{"formula": "Cd3SeTe2", "sg": "Imm2", "case": "(100) surface, 6.8 Å film", "xc": "GGA-PBEsol", "CBM depth below vacuum [eV]": 3.87}